First-principles data

At the r2SCAN+rVV10 level, a surface O atom (bonded to Si, and to Hf of the adsorbate; 0.3 Å below the adsorbate-free surface's top heavy atom) beside the adsorbed product of the step O-Hf(OEt)3* → O-HfH(OEt)2* + MeCH=O (earlier: Hf(OEt)4 monomer binds at O-H and loses OEt as EtOH) on OH-terminated α-cristobalite SiO2(101) bearing 4.9 single Si–OH groups per square nanometer (coverage = 0.61/nm2) (remark: the product may have lower forms) shows a bond length O-Si of 1.60 Å and a bond length O-Hf (to the adsorbate) of 1.96 Å.
According to HSE06 hybrid DFT, the silicon–oxygen complex (SiAs–OAs) in zinc-blende AsGa (ground-state structure at each charge state q) has a change in formation energy at a hydrostatic volume change of -1.5% (charge 0) of -112 meV, a change in formation energy at a hydrostatic volume change of +1.5% (charge 0) of 102 meV, a change in formation energy at -2% biaxial strain in the (001) plane in the most favourable orientation (charge 0) of -217 meV, a change in formation energy at +2% biaxial strain in the (001) plane in the most favourable orientation (charge 0) of 129 meV, a change in formation energy at -1% strain under uniaxial stress along [110] in the most favourable orientation (charge 0) of -81 meV and a change in formation energy at +1% strain under uniaxial stress along [110] in the most favourable orientation (charge 0) of -6 meV.
At the harmonic transition-state theory on optB88-vdW//rev-vdW-DF2 level, the reaction HCHO* → HCO* + H* on Ru(0001) precovered with 5.9 C2H5 per nm² (1.02 nm² cell) (remark: the same calculation in rev-vdW-DF2 missed its lab check on clean surfaces' barriers) shows a log10 of the forward rate constant in s⁻¹ (200 °C) of 12.2, a log10 of the forward rate constant in s⁻¹ (300 °C) of 12.4 and a log10 of the forward rate constant in s⁻¹ (400 °C) of 12.6.
According to DD-r2SCAN, Cr on Al's site in zinc-blende AlAs in F-43m (net spin 2 μB at charge +1 and 3 μB at charge 0) (remark: may be a broken-symmetry spin state; such barriers missed their lab check, and real ones can be far lower) has a Marcus capture barrier (hole capture at charge 0) of 0.11 eV.
According to PBEsol ΔSCF on r2SCAN+rVV10 geometries, an N atom (in C11H24N3Zr; bonded to 2 C and Zr, and to Ga of the surface) of reacted ZrCp(NMe2)3 (turned into C11H24N3Zr (with H from the slab, on Ga and O)) on amorphous InGaZnO4 with 6.9 OH per nm² (coverage 0.86 per nm²) (remark: not checked against measurements; one small patch, and a learned potential made the glass; the surface is metastable, as it has a lower form; other products may be lower) has a core-level N 1s binding-energy shift (relative to N bonded to 2 C and Zr in gaseous ZrCp(NMe2)3, a mean over 3 such atoms) of 0.80 eV.
At the PBEsol ΔSCF on r2SCAN+rVV10 geometries level, an N atom (in C4H12NSi; bonded to 2 C and Si, and to Ta of the surface) of reacted SiMe2(NMe2)2 (split into C4H12NSi (on Ta) and C2H6N (on Ta)) on bare θ-TaN(0001), ending in Ta (coverage = 1.12/nm2) (remark: its lab check passed, but had no case like this; the surface is metastable, as it has a lower form; other products may be lower) shows a core-level N 1s binding energy (from the Fermi level, calibrated to one measured line) of 399.22 eV and a core-level N 1s binding-energy shift (relative to the substrate's own line) of 0.99 eV.
At the r2SCAN meta-GGA level, the scandium–fluorine complex (ScSi–FC) in 4H-CSi (4H polytype, charge -1, C1 symmetry, atom: the defect's F, with 1 Si and 1 Sc as neighbours) shows an on-site force constant (stiffest axis, with all other atoms held) of 38.8 eV/Å², an on-site force constant (middle axis, with all other atoms held) of 4.99 eV/Å² and an on-site force constant (softest axis, with all other atoms held) of 2.07 eV/Å².
At the LAK on r2SCAN geometries level, an O atom (neighbours Zn at 1.92 Å (which has 4 O), Zn at 2.02 Å (4 O), In at 2.16 Å (5 O), Zn at 2.16 Å (4 O); 2.25 Å from the defect) at an O vacancy (charge 0; the missing O was bonded to 3 In and 1 Zn; nearest metals In at 1.9 Å, Zn at 2.3 Å, In at 2.4 Å, In at 2.5 Å and Zn at 2.8 Å) in a-In–Ga–Zn–O with cation ratio In:Ga:Zn = 2:1:3 (remark: such values missed their lab check; a learned potential made the glass; it may ionize in a larger cell) shows a quadrupole coupling C_Q of ¹⁷O of 1.69 MHz and a field-gradient asymmetry η of 0.11.
At the r2SCAN+rVV10 on rev-vdW-DF2 geometries level, an ordered monolayer of the amine C6H7N (R-NH2 → RNH2*, R = phenyl) on bare Ir(111) (4.49 molecules per nm², 2 per cell) (remark: not checked against measurements; a thicker slab probably binds a little more strongly; not every molecule is bonded to the surface) shows a reaction energy per molecule (from the uncoated surface and the gas, negative if favourable) of -1.29 eV.
According to HSE06-D3(BJ)//r2SCAN+rVV10, the etch step (*Si)2(*SiH)Si(NH2) + HCl(g) → (*Si)2SiCl(NH2) + *SiH2 (HCl breaking the Si-Si dimer bond) on Si(100)-(2×1) surface with one NH2 and one H per dimer (all NH2 on the same side of the dimer row) (in-plane cell area of 1.18 nm²) (remark: r2SCAN+rVV10 missed its lab check on barriers; a higher saddle may lie on the way; a proton is already shared or passed in the adsorbed state) has an activation barrier (from the adsorbed state) of 1.65 eV.
According to PBEsol ΔSCF on r2SCAN+rVV10 geometries, a C atom (in C8H24N4Ta; bonded to 3 H and N; one of 8 alike) of the adsorbed product of the step Ta(NMe2)5 → Ta(NMe2)4* + NMe2* on bare Cu(111) (coverage 1.14 per nm²) (remark: its lab check passed, but had no case like this; the product may have lower forms; the hole is probably overscreened in this small cell) has a core-level C 1s binding energy (from the Fermi level, calibrated to one measured line) of 286.12 eV.
According to r2SCAN+rVV10, a short-circuited metal/insulator/metal stack of monoclinic P21/c Hf0.5Zr0.5O2(001) with N-terminated TiN(111) contacts on both sides (8 cation planes thick, ordered alloy, clamped to the polar phase's lattice, twofold axis a along the polar phase's long axis, rock-salt TiN strained to fit the film, abrupt single-domain model, planes counted from an interface, mean of both sides) (remark: not checked against measurements; an electrode reconstructed) has a mean cation Bader charge in cation plane 1 of 2.60 e, a mean cation Bader charge in cation plane 2 of 2.65 e, a mean cation Bader charge in cation plane 3 of 2.66 e and a mean cation Bader charge in cation plane 4 of 2.66 e.
At the PBEsol + non-self-consistent spin-orbit coupling on rescaled r2SCAN geometries level, an unsupported 1.12-nm-thick nanosheet with (110) faces, made of W in Im-3m (5 layers of atoms, upper face decorated with ordered chlorine adatoms (7 nm⁻²), J ∥ [1-1-1], T = 300 K) (remark: not checked against measurements; the adsorbed atoms are so close that they probably repel and overlap) shows a ballistic conductance per width (Fermi level shifted by -0.2 eV) of 11.7 G₀/nm, a ballistic conductance per width (Fermi level shifted by -0.1 eV) of 11.9 G₀/nm, a ballistic conductance per width (Fermi level shifted by +0.1 eV) of 11.9 G₀/nm and a ballistic conductance per width (Fermi level shifted by +0.2 eV) of 13.0 G₀/nm.
According to ωB97M-V/SMD//B3LYP-D4 with no outer waters, the aqueous conversion of [LaF2(OH)(H2O)5] (distorted square antiprismatic, singlet) to [LaF2(OH)(H2O)3] (octahedral, singlet) (stoichiometry completed with H₂O(l)) (remark: not checked against measurements) has a standard Gibbs energy change at 25 °C of -22.1 kJ/mol.
According to rev-vdW-DF2//r2SCAN+rVV10, the etch step (*N)(*O)2SiF + HCl(g) → (*O)2SiClF···*NH (HCl adding across the Si-N back bond) on amorphous Si2N2O with 1.7 NH2, 3.4 OH and 3.4 NH per nm² (at the Si that starts bonded to F at 1.59, O at 1.62, O at 1.62 and N at 1.70 Å, 1.18 nm² cell) (remark: not checked against measurements; one patch of a glass that a learned potential made; one site of one small amorphous model; the surface is metastable, as it has a lower form) has a reaction energy (from the separated reactants to the product, at the best site found) of -0.28 eV.
According to transition-state theory on HSE06-D3(BJ)//r2SCAN+rVV10, the etch step Br2(g) → Br (on a further H) + Br (on the site's own Ge and its neighbour Ge), with the surface's Ge-Ge (the named bond) and Ge-Ge and Ge-H parted, which frees HBr (the first reaction of Br2 near the Ge-Ge back bond of (*Ge)(*GeH)GeBr2; once the site has reacted with 1 HBr) on Ge(110):H with one H per top Ge (cell area 1.36 nm²) (remark: r2SCAN+rVV10 missed its lab check on barriers; a lower path may exist; another bond may react more easily) has a log10 of the rate of crossing the barrier in s⁻¹ (from the gas at 1 Torr, per free site, 25 °C) of 1.6, a log10 of the rate of crossing the barrier in s⁻¹ (from the gas at 1 Torr, per free site, 250 °C) of 1.9, a log10 of the rate of crossing the barrier in s⁻¹ (from the gas at 1 Torr, per free site, 600 °C) of 2.2, a log10 of the rate constant of crossing the barrier in s⁻¹ (from the adsorbed state, 25 °C) of 4.4, a log10 of the rate constant of crossing the barrier in s⁻¹ (from the adsorbed state, 250 °C) of 7.9 and a log10 of the rate constant of crossing the barrier in s⁻¹ (from the adsorbed state, 600 °C) of 9.8.